Simulation summary

NaInSb2 (P-421m, tetragonal)
functional: r²SCAN
density: 5.10 g cm⁻³
energy above the convex hull of competing phases: 58 meV atom⁻¹
cohesive energy of the solid: 2.43 eV/atom

Mn4Ti3Ge5O20 (P-1, triclinic)
functional: r2SCAN+U
density: 4.55 g cm⁻³
energy above the convex hull of competing phases: 27 meV atom⁻¹

MgPtO3 (R-3, rhombohedral)
functional: r²SCAN
density: 8.25 g cm⁻³
energy above the convex hull of competing phases: 18 meV atom⁻¹
cohesive energy of the solid: 4.76 eV/atom

Ge3SbTe2 (P-3m1, trigonal)
functional: r2SCAN+rVV10
density: 6.59 g cm⁻³
energy above the convex hull of competing phases: 136 meV atom⁻¹
cohesive energy of the solid: 3.25 eV/atom
density of states at the Fermi energy: 0.49 per eV per atom

BeAl2GeN4 (Pmn21, orthorhombic)
functional: r²SCAN
density: 4.04 g cm⁻³
energy above the convex hull of competing phases: 22 meV atom⁻¹
cohesive energy of the solid: 5.43 eV/atom

Ti2In5 (P4/mbm, tetragonal)
functional: r²SCAN
density: 7.37 g cm⁻³
energy above the convex hull of competing phases: -101 meV atom⁻¹
cohesive energy of the solid: 3.30 eV/atom
density of states at the Fermi energy: 0.37 per eV per atom

Sn4GeSe5 (Pnma, orthorhombic)
functional: r2SCAN+rVV10
density: 5.90 g cm⁻³
energy above the convex hull of competing phases: 9 meV atom⁻¹
cohesive energy of the solid: 3.57 eV/atom

LiGa2AsSe2 (I-4m2)
functional: r2SCAN+rVV10
density: 4.62 g cm⁻³
energy above the convex hull of competing phases: 18 meV atom⁻¹
cohesive energy of the solid: 3.52 eV/atom

Li2ScHO2 (P-3m1, trigonal)
functional: r²SCAN
density: 2.58 g cm⁻³
energy above the convex hull of competing phases: 47 meV atom⁻¹
cohesive energy of the solid: 4.81 eV/atom

Ca3Y2C10 (Immm, orthorhombic)
functional: r²SCAN
density: 3.13 g cm⁻³
energy above the convex hull of competing phases: 85 meV atom⁻¹
cohesive energy of the solid: 6.26 eV/atom
density of states at the Fermi energy: 0.15 per eV per atom

Mg6HfN2 (P-3m1, trigonal)
functional: r²SCAN
density: 3.74 g cm⁻³
energy above the convex hull of competing phases: 79 meV atom⁻¹
cohesive energy of the solid: 3.58 eV/atom
density of states at the Fermi energy: 0.27 per eV per atom

gamma-magnesium silver antimonide
functional: r²SCAN
density: 6.12 g cm⁻³
energy above the convex hull of competing phases: 20 meV atom⁻¹
cohesive energy of the solid: 2.64 eV/atom
density of states at the Fermi energy: 0.13 per eV per atom

Th2SCl2 (R-3m, rhombohedral)
functional: r2SCAN+rVV10
density: 7.20 g cm⁻³
energy above the convex hull of competing phases: 23 meV atom⁻¹
cohesive energy of the solid: 5.78 eV/atom
density of states at the Fermi energy: 0.34 per eV per atom

Y4Si3H4Br4F10 (P-1)
functional: r²SCAN
density: 3.57 g cm⁻³
energy above the convex hull of competing phases: 67 meV atom⁻¹
cohesive energy of the solid: 4.81 eV/atom

PtGeIrAsS2 (Pc, monoclinic)
functional: r2SCAN+rVV10
density: 10.00 g cm⁻³
energy above the convex hull of competing phases: 27 meV atom⁻¹
cohesive energy of the solid: 5.18 eV/atom

BaSrPH (P21/c, monoclinic)
functional: r2SCAN+rVV10
density: 4.08 g cm⁻³
energy above the convex hull of competing phases: 4 meV atom⁻¹
cohesive energy of the solid: 3.58 eV/atom

GaWSe3 (P3, trigonal)
functional: r2SCAN+rVV10
density: 7.08 g cm⁻³
energy above the convex hull of competing phases: 12 meV atom⁻¹
cohesive energy of the solid: 4.53 eV/atom

W2RhPt3 (Pmn21, orthorhombic)
functional: r²SCAN
density: 19.50 g cm⁻³
energy above the convex hull of competing phases: 72 meV atom⁻¹
cohesive energy of the solid: 6.67 eV/atom
density of states at the Fermi energy: 0.75 per eV per atom

CaWN2 (I-42d)
functional: r²SCAN
density: 7.51 g cm⁻³
energy above the convex hull of competing phases: 453 meV atom⁻¹
cohesive energy of the solid: 5.55 eV/atom
density of states at the Fermi energy: 0.25 per eV per atom

FeRuP8 (P-1, triclinic)
functional: r²SCAN
density: 4.51 g cm⁻³
cohesive energy of the solid: 4.20 eV/atom

Ti6Fe7 (I4/mmm, tetragonal)
functional: r²SCAN
density: 6.79 g cm⁻³
cohesive energy of the solid: 4.88 eV/atom
density of states at the Fermi energy: 0.279 per eV per atom

Fe3Ni (P4/mmm, tetragonal)
functional: r²SCAN
density: 8.12 g cm⁻³
energy above the convex hull of competing phases: 43 meV atom⁻¹
cohesive energy of the solid: 4.68 eV/atom
density of states at the Fermi energy: 0.64 per eV per atom

RbFe3Te3 (P21/m, monoclinic)
functional: r²SCAN
density: 5.66 g cm⁻³
energy above the convex hull of competing phases: 86 meV atom⁻¹
cohesive energy of the solid: 3.42 eV/atom
density of states at the Fermi energy: 0.60 per eV per atom

TiNbO3N (P21, monoclinic)
functional: r²SCAN
density: 5.12 g cm⁻³
energy above the convex hull of competing phases: 73 meV atom⁻¹
cohesive energy of the solid: 6.66 eV/atom

Cu5Zn4Al (R-3m, rhombohedral)
functional: r²SCAN
density: 8.04 g cm⁻³
energy above the convex hull of competing phases: 17 meV atom⁻¹
cohesive energy of the solid: 3.04 eV/atom
density of states at the Fermi energy: 0.22 per eV per atom

Ta3Ni2Be7 (R-3m, rhombohedral)
functional: r²SCAN
density: 9.27 g cm⁻³
cohesive energy of the solid: 5.27 eV/atom
density of states at the Fermi energy: 0.56 per eV per atom

TiVC2 (P4/mmm)
functional: r²SCAN
density: 5.38 g cm⁻³
cohesive energy of the solid: 6.89 eV/atom
density of states at the Fermi energy: 0.40 per eV per atom

Li2NiOsIr4 (Pmm2)
functional: r²SCAN
density: 16.26 g cm⁻³
energy above the convex hull of competing phases: 78 meV atom⁻¹
cohesive energy of the solid: 5.64 eV/atom
density of states at the Fermi energy: 0.68 per eV per atom

MnPtO4 (P2/c, monoclinic)
functional: r2SCAN+U
density: 8.75 g cm⁻³

AgZnPSe4 (I-4, tetragonal)
functional: r2SCAN+rVV10
density: 4.94 g cm⁻³
energy above the convex hull of competing phases: 21 meV atom⁻¹
cohesive energy of the solid: 3.05 eV/atom

TaSbO4 (C2/c, monoclinic)
functional: r²SCAN
density: 7.69 g cm⁻³
energy above the convex hull of competing phases: 124 meV atom⁻¹
cohesive energy of the solid: 5.94 eV/atom
experimental value: TaSbO4 (stibiotantalite, Pna21): density 7.53 g/cm³

praseodymium oxysulfide (P63/mmc, hexagonal)
functional: r2SCAN+rVV10
density: 5.99 g cm⁻³
energy above the convex hull of competing phases: 25 meV atom⁻¹
experimental value: Pr2O2S (hexagonal, P-3m1): density 6.16 g/cm³